formula & system & theory & remark & result \\
\hline
free-standing (001) slab of polar orthorhombic (Pca21) Hf₀.₅Zr₀.₅O₂ with 6 cation layers & polarization along c, alternating Hf and Zr planes, 1×2 surface cell, 2 × (OH⁻ on +P, H⁺ on −P), 2 Sc on Hf sites and 1 O vacancy per 53 Å² cell, dopants mid-film & r2SCAN on r2SCAN+rVV10 geometries & not checked against measurements; includes a rearrangement of a face & solution energy of scandium for host + bixbyite Sc₂O₃ → Sc-doped host + monoclinic HfO₂ 0.130 eV per Sc \\
an intermediate of the gas-phase ligand exchange Ru(MeCp)2 + Al(CH3)3 → Ru(MeCp)(CH3) + Al(MeCp)(CH3)2 & singlet, with both the old and the new bonds & r2SCAN-D4//ωB97X-D3(BJ) & not checked against measurements & H − H(separated reactants) at 298 K 108.2 kJ mol⁻¹ \\